First-principles data

When wurtzite GaN co-doped with Mg (25% of cation sites) and Sn (25% of cation sites) (unstressed single-domain crystal, disorder represented by a single Ga24Mg12Sn12N48 quasirandom cell) is calculated with DFT-PBEsol (remark: not checked against measurements; the gap is narrow, which makes responses unsure), the e33 piezoelectric coefficient is 1.18 C/m2, the e31 piezoelectric coefficient is -0.53 C/m2, the e15 piezoelectric coefficient is -0.36 C/m2 and the thin-film piezoelectric stress constant e31,f (clamped) is -0.91 C/m2.
When diffusion of the B_In-Va_In complex in InP (indium phosphide) (path: the lowest for long-range travel, charge -3) is calculated with DFT-r2SCAN, the activation energy for migration is 2.72 eV.
We ran PBEsol on r²SCAN geometries on Mo substituted at the Ti position in non-crystalline Ti42Si8N50 (site-averaged) (remark: not checked against measurements; a learned potential made the glass; other atoms move most in some hops; sites were chosen for an easy hop of the host's atom) and found that its Q − Q_self for the vacancy hop, with Ti as the self-diffusing atom (barrier difference less binding) is 0.45 eV.
When N on O's site in amorphous Ga-Zn oxide (Ga:Zn = 1:1) (at an O site originally bonded to Ga at 1.83 Å, Ga at 1.88 Å, Zn at 1.99 Å, Fermi level at the conduction band minimum, against ½N2 and ½O2) is calculated with DFT-r2SCAN (remark: a learned potential made the glass; not checked against measurements, and a related check on crystals missed; one site in one model), the E^f (q = +1) is 5.48 eV and the E^f (q = -1) is 3.42 eV.
When the reaction Al(CH3)3Cl* → Al(CH3)2Cl* + CH3* on Al/Sc-terminated Al3Sc(111) is calculated with r²SCAN+rVV10//rev-vdW-DF2 (remark: this method puts whole depositions too far uphill; an adsorbate has partly split), the ΔE_r (each adsorbed species calculated separately) is -0.68 eV.
We ran B2GP-PLYP-D3(BJ)//ωB97X-D3(BJ) on the gas-phase dissociative electron attachment e⁻ + GaMe2 → GaMe + CH3⁻ (remark: not checked against measurements) and found that its 0 K thermochemical limit for the reaction is 1.43 eV.
When the reaction O-H* + TaCl5 → O-TaCl4* + HCl on methylated amorphous SiO2 with 2.8 Si-CH3/nm² and 1.4 OH/nm² (model of SiOCH) (cell footprint 1.45 nm²) is calculated with rev-vdW-DF2//r²SCAN+rVV10 (remark: r2SCAN+rVV10 missed its lab check on barriers; one patch of a glass that a learned potential made; the slab may have a lower form), the barrier height measured from the adsorbed state is 0.57 eV and the ΔE‡ relative to the separated reactants is -0.24 eV.
When a Cl atom (bonded to C; one of 4 alike) of gaseous carbon tetrachloride (CCl4) (isolated molecule) is calculated with r²SCAN on r²SCAN+rVV10 geometries, the Bader atomic charge q(Cl) in the electronic ground state is -0.14 e and the final-state partial charge on Cl from Bader analysis, including the charge of the core hole is 0.34 e.
When one F atom replacing one O atom in amorphous In-Ga-Zn oxide (In:Ga:Zn atomic ratio 1:2:1) (at an O site with original bond lengths of 1.93, 1.94 and 2.01 Å (Zn–O) and 2.02 Å (Ga–O)) is calculated with HSE06 (relaxed in HSE06) (remark: a learned potential made the glass; not checked against measurements; one site in one model), the E_CBM - E(+/-) is -0.69 eV.
When gaseous HfCl4(C2H4) (name: tetrachloro(ethylene)hafnium) is calculated with binary-encounter-Bethe (BEB) theory on Hartree-Fock orbitals with an ωB97M-V threshold (remark: not checked against measurements; Hartree-Fock's electronic state may differ from DFT's), the total cross section for ionization by electron impact at 100 eV is 19.5 Å², the total cross section for ionization by electron impact at 200 eV is 15.3 Å², the total cross section for ionization by electron impact at 500 eV is 8.88 Å² and the total cross section for ionization by electron impact at 1000 eV is 5.35 Å².
We ran PBEsol on HSE06 geometries on the complex formed by substitutional phosphorus on the silicon site and substitutional phosphorus on the silicon site in beta-Si3N4 (charge +1, spin 1/2, about C1 symmetry, nucleus: N with 2 P at 1.58 to 2.08 Å and 1 Si at 1.73 Å, 2.08 Å from the atom with the most spin) (remark: this charge is never the stable one) and found that its isotropic ¹⁴N hfcc is 118 MHz, its ¹⁴N anisotropic hyperfine constant b (A∥ = a + 2b) is 7.54 MHz, its e²Qq/h (¹⁴N) is -2.63 MHz and its Voronoi atomic spin population ρ is 0.197 electrons.
We ran transition-state theory on r²SCAN+rVV10 on (cyclopentadienyl)trimethoxohafnium adsorbed on a full inhibitor layer of bis(dimethylamino)dimethylsilane (bound by SiMe2(NMe2)2 → SiC6H17N2* + ½ H2; 1.9 per nm²), less one molecule per cell, on bare Ru(0001) (1.57 nm² cell) (remark: not checked against measurements; with estimated vibrations) and found that its activation energy of non-dissociative desorption at 250 °C (Arrhenius) is 1.76 eV, its log10 of the prefactor of molecular desorption in s⁻¹ at 250 °C is 23.1, its log10[k_des,mol (s⁻¹)] at 150 °C is 2.0, its log10[k_des,mol (s⁻¹)] at 250 °C is 6.1 and its log10[k_des,mol (s⁻¹)] at 350 °C is 8.8.
We ran harmonic transition-state theory on r²SCAN+rVV10//rev-vdW-DF2 on the reaction CH3OH* → CH3O* + H* on Si-terminated Mo3Si(110) (remark: the same calculation in rev-vdW-DF2 missed its lab check on barriers) and found that its lg(k_fwd/s⁻¹) at 200 °C is 5.6, its lg(k_fwd/s⁻¹) at 300 °C is 6.9, its lg(k_fwd/s⁻¹) at 400 °C is 7.8, its log10(k_rev/s⁻¹) at 300 °C, per site at unit coverages is 3.2 and its log10 of the probability of reaction per surface impingement from the gas at 300 °C is -2.7.
When the reaction MoCl5 → MoCl4* + Cl* at a full inhibitor layer of 1-hexyne (bound by BuCCH → C6H9* + ½ H2; 5.6 per nm²), less one molecule per cell, on bare TiN(100) (1.78 nm² cell, gas at 10 Pa) is calculated with transition-state theory on rev-vdW-DF2//r²SCAN+rVV10 (remark: not checked against measurements; from a constrained structure, not a true saddle; other bonds change too; the inhibitors move aside, over an unknown barrier; the top may be a constrained point on the way into the layer; with estimated vibrations), the log10 of the reverse rate constant in s⁻¹ at 400 °C is -7.1.
When B on Ge's site in α-quartz GeO2 (P3121) (charge 0, spin 1/2, about C1 symmetry, nucleus: B with 3 O at 1.37 to 1.38 Å, part of the defect, 2.53 Å from the atom with the most spin) is calculated with DFT-HSE06 (remark: in a test radical the isotropic part was over 25% off the all-electron value), the isotropic ¹¹B hyperfine coupling constant is -0.22 MHz and the axial part b of the boron-11 hyperfine tensor (where A∥ = a + 2b) is 1.27 MHz.
We ran DFT-r2SCAN on an In atom (with a share of the trapped electrons; neighbours O at 2.10, 2.13, 2.14 and 2.22 Å; nearest metal In at 3.05 Å; 1.91 Å from the defect) at an O vacancy (charge 0; the missing O was bonded to 3 In; nearest metals In at 1.9 Å, In at 1.9 Å, In at 2.0 Å, Ga at 3.5 Å and In at 3.8 Å) in In-Ga-Zn oxide (amorphous, 3:1:1 metal atomic ratio) (remark: a learned potential made the glass) and found that its change in s-orbital occupation in the atomic sphere relative to the same atom in the defect-free structure is 0.07.
We ran DFT-PBEsol on BaTiO3 perovskite (2 Y_Ba + 1 Ba vacancy per 8 f.u.) (lowest-energy config. found, stress = 0, SG P4mm) (remark: not checked against measurements; functionals give different forms of the perovskite cell) and found that its min. optical phonon freq. at Γ (39 atoms/cell, no NAC) is 70 cm⁻¹ and its highest zone-centre optical phonon frequency in the 39-atom cell without LO-TO splitting is 809 cm⁻¹.
We ran DFT (LDA) on wurtzite GaN with Zn on 16.7% of the cation sites and Ti on 16.7% of the cation sites ((0001) film at 0% biaxial strain, one quasi-random Ga32Zn8Ti8N48 cell) (remark: not checked against measurements) and found that its stiffened longitudinal acoustic velocity along c is 7.54 km/s.
We ran HSE06-D3//r²SCAN+rVV10 on Hf(OEt)4 adsorbed on bare Cu2O(111) (not dissociated, surface concentration 0.81E14 cm-2) (remark: not checked against measurements; counts from the monomer, though the vapour can be largely dimers) and found that its electronic adsorption energy ΔE_ads, exothermic negative is -4.15 eV.
When gaseous Zn(NCO)2⁻ (doublet, anion of: bis(isocyanato)zinc) is calculated with ωB97X-D3(BJ), the Hirshfeld charge of the zinc atom is 0.20 e, the Hirshfeld charge on each isocyanato ligand is -0.60 e, the net Hirshfeld spin population at the Zn site is 0.81 and the Hirshfeld spin population on each isocyanato ligand is 0.09.
When SiH3(NiPr2) adsorbed on bare Si0.5Ge0.5(100), with buckled dimers (p(2×2)) (coverage 0.82 per nm², intact) is calculated with r²SCAN+rVV10 (remark: one random arrangement of the alloy), the shortest H-Si bond length between adsorbate and surface is 1.67 Å, the largest change in Si-H bond length on adsorption is 0.116 Å, the largest change in Si-N bond length on adsorption is -0.027 Å and the largest change in C-N bond length on adsorption is 0.013 Å.
We ran DFT-HSE06 on substitutional hafnium on the lead site in tetragonal PbTiO3 (P4mm) and found that its zero-phonon line for hole capture in charge state +1 is 2.65 eV, its lattice relaxation energy for hole capture by the +1 charge state is 0.89 eV, its mean phonon energy ħω for hole capture at q = +1 is 79 meV, its lower bound on the Huang–Rhys factor S for hole capture in charge state +1 is 11.1, its classical hole capture barrier from the configuration coordinate diagram (initial charge +1) is 0.88 eV and its free-to-bound emission peak (radiative hole capture, initial q = +1) is 1.76 eV.
We ran DFT-r2SCAN on an O atom (bonded to 2 In and 2 Zn; 3.53 Å from the defect) at an O vacancy holding one H (charge +1; as H on metal; the missing O was bonded to 2 In and 2 Zn; nearest metals Zn at 1.8 Å, In at 2.1 Å, In at 2.3 Å, Zn at 2.5 Å and In at 3.1 Å) in In-Ga-Zn oxide (amorphous, 1:1:2 metal atomic ratio) (remark: such values missed their lab check; a learned potential made the glass) and found that its ¹⁷O C_Q is -3.50 MHz and its electric field gradient asymmetry parameter is 0.79.
When Se on Si's site next to a vacancy of Si in diamond cubic Si (Fd-3m) (charge 0, spin 1, about C3v symmetry, nucleus: Si with 4 Si at 2.36 Å, 3.96 Å from the atom with the most spin, mean of 3 alike) is calculated with DFT-HSE06 (remark: the ground state is unsure; the isotropic part lacks core polarization), the ²⁹Si principal hyperfine coupling constant (smallest in magnitude) is -8.29 MHz, the intermediate-magnitude principal value of the ²⁹Si hyperfine tensor is -8.53 MHz and the largest-magnitude principal value of the ²⁹Si hyperfine tensor is -13.2 MHz.